DFT results

| Crystal | Symmetry | Functional | Linear dichroism at the O 1s absorption edge [Mb] | Energy of the first O K-edge peak below the conduction band minimum (BSE) [eV] |
|---|---|---|---|---|
| orthorhombic Sn(PO4)F | Pnma | BSE on r²SCAN | 2.17 | 1.5 |
| orthorhombic tantalum oxytrifluoride | Immm | BSE on r²SCAN | 5.21 | 0.8 |